Computed values

gaseous CHF2I, name: difluoroiodomethane by ωB97X-D3(BJ) -> energy of zero-point vibrations 0.613 eV, lowest harmonic vibrational frequency 280 cm^-1, maximum harmonic wavenumber ν̃_max 3151 cm^-1
gaseous CF2BrCF2Br, name: 1,2-dibromotetrafluoroethane by ωB97X-D3(BJ) -> energy of zero-point vibrations 0.673 eV, lowest harmonic vibrational frequency 62 cm^-1, maximum harmonic wavenumber ν̃_max 1292 cm^-1
gaseous SiMeI3⁻, doublet, anion of: triiodo(methyl)silane by ωB97X-D3(BJ) -> energy of zero-point vibrations 1.076 eV, lowest harmonic vibrational frequency 27 cm^-1, maximum harmonic wavenumber ν̃_max 3162 cm^-1
gaseous WHCl, name: chlorohydridotungsten by ωB97X-D3(BJ) -> energy of zero-point vibrations 0.173 eV
gaseous SeMe(NHMe)⁺, doublet, cation of: methyl(methylamido)selenium by ωB97X-D3(BJ) -> energy of zero-point vibrations 2.510 eV
gaseous SnF(OH)3⁻, doublet, anion of: fluorotrihydroxotin by ωB97X-D3(BJ) -> energy of zero-point vibrations 1.115 eV, lowest harmonic vibrational frequency 100 cm^-1, maximum harmonic wavenumber ν̃_max 3879 cm^-1
gaseous GaF2⁺, singlet, cation of: gallium difluoride by ωB97X-D3(BJ) -> energy of zero-point vibrations 0.125 eV
gaseous TiMe⁻, triplet, anion of: methyltitanium by ωB97X-D3(BJ) -> energy of zero-point vibrations 0.876 eV, lowest harmonic vibrational frequency 366 cm^-1, maximum harmonic wavenumber ν̃_max 3024 cm^-1